* InGaZnO4 (amorphous, low density, 5.53 g/cm³), O atom (bonded to 4 In; 3.24 Å from the defect) at an O vacancy holding one H (charge +1; as H on metal; the missing O was bonded to 2 In and 1 Zn; nearest metals In at 1.9 Å, In at 2.0 Å, In at 3.2 Å, Zn at 3.4 Å and In at 3.4 Å): DFT (r2SCAN) (remark: not checked against measurements; a learned potential made the glass; includes a lasting rearrangement of the glass; without the cell's charged background, about 0.2 eV higher per unit of positive charge; with the core hole its sign may differ) initial-state contribution to the O 1s binding energy shift from the average over O atoms in the defect-free film -0.62 eV, initial-state contribution to the O 1s binding energy shift, referenced to the same atom with no defect present -0.27 eV